DFT results

SnCuScS3 (#11), point defect Cd_Cu, on 1 of 6 sublattice sites by MACE-MPA-0 (machine-learned potential) → substitution energy 0.54 eV
Mg2Au3Ag2Hg2 (Cm) by GGA-PBEsol → volume 17.8 Å³/atom
IrCrTi2 (#123), point defect Mn_Cr, 12.5% Mn substitution by GGA-PBEsol → lattice constant a 4.299 Å, lattice constant c 3.007 Å, mean distance from the doped site to its 8 nearest neighbours 2.610 Å, change in volume per atom -0.162 %
ordered Na0.8Li0.2I (100) surface (#71), 8.9 Å thick layer by HSE12 → ionization energy 6.60 eV
Pt10GeSi4 (P-1), Sn substituting for Si (site 2 of 2), 1 in 8 by HSE (remark: doubtful: it includes the strain energy of another functional's geometry) → substitution energy 0.83 eV
lanthanum antimonide (110) surface (#123), 11.7 Å thick layer by GGA-PBEsol (remark: doubtful) → work function 3.55 eV
SnZr3N (#63) by PET-OMAD-S (machine-learned potential) → lowest optical phonon at the zone centre (negative if imaginary) 94.20 cm⁻¹
Ga2In2BNP4 (#8) by GGA-PBEsol → energy of mixing from Ga4BNP4 and In4BNP4 in the Cm structure 32.81 meV/atom
Sn2PdMg2 (001) surface (#141), 4.9 Å thick layer by HSE (remark: doubtful) → density of states within about 0.2 eV of the Fermi level 0.482 states/eV per atom
ordered Cd0.75Hg0.25S (#31) by HSE → calculated band gap 1.74 eV
Ni2YSiP (100) surface (#107), 7.7 Å thick layer by HSE → density of states within about 0.2 eV of the Fermi level 0.346 states/eV per atom
LaFeAl2O6 (R3), F substituting for O (site 1 of 2), 4.17% F by r²SCAN (remark: not the ground state) → calculated widest gap near the Fermi level 1.398 eV, calculated gap between filled and empty levels 0.000 eV
pyrochlore gadolinium hafnate by GGA-PBEsol → calculated widest gap near the Fermi level 2.970 eV, calculated gap between filled and empty levels 2.970 eV
SnPbZnMgTe4 (#10) by PET-OMAD-S (machine-learned potential) → elastic Debye temperature 190.9 K
wolframite-type GaTaO4 (P2/c), Bi substituting for Ga, 1 in 4 by r2SCAN+D3(BJ) → substitution energy 3.19 eV
Ga2Rh2Ge (#164), point defect V_Ge^{0}, supercell size: 30 atoms, reference: pure elements by r²SCAN → defect formation energy 1.75 eV
NiPt2Fe, film, in (100) orientation,, roughly 9 Å in thickness, outermost Fe sites occupied by Mn by GGA-PBEsol → density of states within about 0.2 eV of the Fermi level 0.997 states/eV per atom, spin polarisation near the Fermi level -28.23 %, largest spin moment on one atom 3.974 μB
LiCu2TaSe4 (P-42m) by HSE → mean electron mass 0.95 m_e
Mn2AuC (R-3m) by PBEsol+DMFT → largest lasting moment of a d shell in the paramagnet 2.462 μB, largest instantaneous moment of a d shell 2.929 μB
TaS2H (#160) by HSE06+D3 → volume 15.1 Å³/atom
Pd3HfSc2Ge3 (010) surface (#38), 11.6 Å thick layer by GGA-PBEsol → work function 3.60 eV
NiMg2S2O2 (#65) by PBEsol+DMFT → calculated band gap 0.00 eV
boron monoselenide (#164), two-dimensional (2D) nanosheet, thickness of 2 layers by EV93 → hole mass (harmonic mean over directions) 8.415 m_e
AuCoF6 (P-1), sheet, 1 layer by HSE12 → net moment 0.50 μB/atom